Computed values

| crystal | symmetry | case | method | result |
|---|---|---|---|---|
| orthorhombic SbPS4 | #20 | Bi_Sb, 1-in-8 replacement | DFT-r2SCAN | lattice parameter a 6.910 Å; cell parameter along the b axis 9.288 Å; c-axis lattice parameter 9.949 Å; average distance from the impurity site to the 4 nearest atoms 2.721 Å; change in average atomic volume 0.248 % |
| monoclinic Ge2Si5C | #8 | - | DFT-r2SCAN | lattice parameter a 9.259 Å; cell parameter along the b axis 3.671 Å; c-axis lattice parameter 8.895 Å |
| orthorhombic MgBaF4 | #36 | Cu_Mg, 1-in-4 replacement | DFT-HSE06 | lattice parameter a 4.223 Å; cell parameter along the b axis 14.56 Å; c-axis lattice parameter 5.775 Å; average distance from the impurity site to the 6 nearest atoms 2.043 Å; change in average atomic volume 0.125 % |
| cubic Laves phase Co2Ti | - | Be_Co, 6.25% Be-doped | DFT-r2SCAN | lattice parameter a 6.562 Å; average distance from the impurity site to the 6 nearest atoms 2.268 Å; change in average atomic volume -0.747 % |
| tetragonal GaNi14Ta | #123 | Mn_Ni (site 1 of 5), 1-in-28 replacement | DFT-r2SCAN | lattice parameter a 5.027 Å; c-axis lattice parameter 7.051 Å; average distance from the impurity site to the 12 nearest atoms 2.518 Å; change in average atomic volume 0.727 % |
| rhombohedral CoRuMoSi3 | #160 | Mn_Mo (4-fold site), 1-in-6 replacement | DFT-r2SCAN | lattice parameter a 3.872 Å; c-axis lattice parameter 39.57 Å; average distance from the impurity site to the 4 nearest atoms 2.300 Å; change in average atomic volume -1.428 % |
| monoclinic H6AlO4I | #15 | Se_I, 1-in-4 replacement | DFT-HSE06 | lattice parameter a 9.483 Å; cell parameter along the b axis 13.65 Å; c-axis lattice parameter 5.212 Å; average distance from the impurity site to the 6 nearest atoms 2.564 Å; change in average atomic volume -2.834 % |
| Pd5AgSe | P4/mmm | Mn substituting for Pd (12-fold site), 1 in 20 | DFT-r2SCAN | lattice parameter a 4.006 Å; c-axis lattice parameter 7.089 Å; average distance from the impurity site to the 12 nearest atoms 2.811 Å; change in average atomic volume 0.341 % |